Calculated properties

BKN₂Na₂ in No. 139, p-type carriers | HSE06 + SOC | Seebeck coefficient (1e+18 cm⁻³ doping, 600 K): 818 μV K⁻¹ | Seebeck coefficient (1e+19 cm⁻³ doping, 600 K): 620 μV K⁻¹ | Seebeck coefficient (1e+20 cm⁻³ doping, 600 K): 422 μV K⁻¹ | Seebeck coefficient (1e+21 cm⁻³ doping, 600 K): 225 μV K⁻¹
O₂Te in No. 15, p-type carriers | HSE06 + SOC | Seebeck coefficient (1e+18 cm⁻³ doping, 600 K): 612 μV K⁻¹ | Seebeck coefficient (1e+19 cm⁻³ doping, 600 K): 415 μV K⁻¹ | Seebeck coefficient (1e+20 cm⁻³ doping, 600 K): 225 μV K⁻¹ | Seebeck coefficient (1e+21 cm⁻³ doping, 600 K): 82 μV K⁻¹
As₃BrO₆Pb₂ in No. 11, p-type carriers | r2SCAN + SOC | Seebeck coefficient (1e+18 cm⁻³ doping, 600 K): 725 μV K⁻¹ | Seebeck coefficient (1e+19 cm⁻³ doping, 600 K): 527 μV K⁻¹ | Seebeck coefficient (1e+20 cm⁻³ doping, 600 K): 329 μV K⁻¹ | Seebeck coefficient (1e+21 cm⁻³ doping, 600 K): 136 μV K⁻¹
Ca₂HfO₄ in No. 55, conduction electrons | r2SCAN + SOC | Seebeck coefficient (1e+18 cm⁻³ doping, 600 K): -551 μV K⁻¹ | Seebeck coefficient (1e+19 cm⁻³ doping, 600 K): -354 μV K⁻¹ | Seebeck coefficient (1e+20 cm⁻³ doping, 600 K): -171 μV K⁻¹ | Seebeck coefficient (1e+21 cm⁻³ doping, 600 K): -56 μV K⁻¹
Zr2ON2 in P1, holes | r2SCAN + SOC | Seebeck coefficient (1e+18 cm⁻³ doping, 600 K): 685 μV K⁻¹ | Seebeck coefficient (1e+19 cm⁻³ doping, 600 K): 486 μV K⁻¹ | Seebeck coefficient (1e+20 cm⁻³ doping, 600 K): 289 μV K⁻¹ | Seebeck coefficient (1e+21 cm⁻³ doping, 600 K): 98 μV K⁻¹
BaO₉TeW₂ in No. 4, p-type carriers | r2SCAN + SOC (remark: The holes are so heavy that they may hop rather than move in bands, which the calculation assumes) | Seebeck coefficient (1e+18 cm⁻³ doping, 600 K): 760 μV K⁻¹ | Seebeck coefficient (1e+19 cm⁻³ doping, 600 K): 561 μV K⁻¹ | Seebeck coefficient (1e+20 cm⁻³ doping, 600 K): 363 μV K⁻¹ | Seebeck coefficient (1e+21 cm⁻³ doping, 600 K): 164 μV K⁻¹
GaHgSbTe in No. 160, p-type carriers | HSE06 + SOC | Seebeck coefficient (1e+18 cm⁻³ doping, 600 K): -25 μV K⁻¹ | Seebeck coefficient (1e+19 cm⁻³ doping, 600 K): 173 μV K⁻¹ | Seebeck coefficient (1e+20 cm⁻³ doping, 600 K): 119 μV K⁻¹
BaPt(PO4)2 in C2/m, electrons | HSE06 + SOC | Seebeck coefficient (1e+18 cm⁻³ doping, 600 K): -755 μV K⁻¹ | Seebeck coefficient (1e+19 cm⁻³ doping, 600 K): -557 μV K⁻¹ | Seebeck coefficient (1e+20 cm⁻³ doping, 600 K): -358 μV K⁻¹ | Seebeck coefficient (1e+21 cm⁻³ doping, 600 K): -160 μV K⁻¹